| Formula | Case | Method | Remark | Result |
|---|---|---|---|---|
| WF₂* + H* -> WF* + HF* on W (110) | - | harmonic transition-state theory on optB88-vdW//rev-vdW-DF2 | the same calculation in rev-vdW-DF2 missed its lab check on barriers; only an estimate, as no saddle converged | log10 of the forward rate constant in s⁻¹ (200 °C, per site at unit coverages) -7.2; log10 of the forward rate constant in s⁻¹ (300 °C, per site at unit coverages) -3.5; log10 of the forward rate constant in s⁻¹ (400 °C, per site at unit coverages) -0.9; log10 of the backward rate constant in s⁻¹ (300 °C, per site at unit coverages) 11.2 |
| aqueous-phase [Bi(NO₃)(H₂O)₇]2+ | square antiprismatic, singlet, ligand bound by 1 O; ligand, in any protonation state: nitrate | B3LYP-D4/C-PCM with no outer waters | - | bond length from Bi to the ligand's O 2.589 Å; shortest bond length from Bi to water 2.497 Å; longest bond length from Bi to water 2.534 Å |